Calculated properties

Cu at the Σ7 (321)[-111] symmetric tilt grain boundary in bcc Mo (1.08 solute atoms per nm²) was studied in PBEsol (remark: the same calculation in r2SCAN missed its lab check), where its min. E_seg, E(most stable segregation site) − E(most stable site in bulk Mo) equals -0.96 eV.